Ag2SbAsSe4 (Imma) by DFT (r2SCAN) -> states at the Fermi level per eV per atom of its element (Ag 4d) 0.023, states at the Fermi level per eV per atom of its element (Sb 5s) 0.046, states at the Fermi level per eV per atom of its element (Sb 5p) 0.020, states at the Fermi level per eV per atom of its element (As 4s) 0.003, states at the Fermi level per eV per atom of its element (As 4p) 0.16, states at the Fermi level per eV per atom of its element (Se 4p) 0.068
Y5AuAl4 intermetallic (P4/mmm) by DFT (r2SCAN) -> states at the Fermi level per eV per atom of its element (Y 4d) 0.63, states at the Fermi level per eV per atom of its element (Au 5d) 0.17, states at the Fermi level per eV per atom of its element (Al 3p) 0.23
LaRhPt2Ga4 intermetallic (R-3m) by DFT (r2SCAN) -> states at the Fermi level per eV per atom of its element (La 5d) 0.43, states at the Fermi level per eV per atom of its element (La 4f) 0.12, states at the Fermi level per eV per atom of its element (Rh 4d) 0.39, states at the Fermi level per eV per atom of its element (Pt 5d) 0.22, states at the Fermi level per eV per atom of its element (Ga 4s) 0.054, states at the Fermi level per eV per atom of its element (Ga 4p) 0.20
Sc3Ru2Ge3 (scandium ruthenium germanide) (Cmcm) by DFT (r2SCAN) -> states at the Fermi level per eV per atom of its element (Sc 3d) 0.44, states at the Fermi level per eV per atom of its element (Ru 4d) 0.45, states at the Fermi level per eV per atom of its element (Ge 4s) 0.015, states at the Fermi level per eV per atom of its element (Ge 4p) 0.16
Y2Fe15Al2 intermetallic (R-3m) by DFT (r2SCAN) -> states at the Fermi level per eV per atom of its element (Y 4d) 0.44, states at the Fermi level per eV per atom of its element (Fe 3d) 0.53, states at the Fermi level per eV per atom of its element (Al 3p) 0.28
RbLuCuS3 (Cmcm) by DFT (r2SCAN) -> states at the Fermi level per eV per atom of its element (Lu 5d) 0.080, states at the Fermi level per eV per atom of its element (Lu 4f) 0.019, states at the Fermi level per eV per atom of its element (Cu 3d) 1.02, states at the Fermi level per eV per atom of its element (S 3p) 0.69
Eu2P3O10 (Cm) by DFT (r2SCAN) -> states at the Fermi level per eV per atom of its element (Eu 5d) 0.020, states at the Fermi level per eV per atom of its element (Eu 4f) 5.41, states at the Fermi level per eV per atom of its element (P 3p) 0.004, states at the Fermi level per eV per atom of its element (O 2p) 0.022
Ce4AmO9 (cerium americium oxide) (Imm2) by r2SCAN+U -> states at the Fermi level per eV per atom of its element (Ce 5d) 0.023, states at the Fermi level per eV per atom of its element (Ce 4f) 1.87, states at the Fermi level per eV per atom of its element (Am 6d) 0.031, states at the Fermi level per eV per atom of its element (Am 5f) 0.41, states at the Fermi level per eV per atom of its element (O 2p) 0.017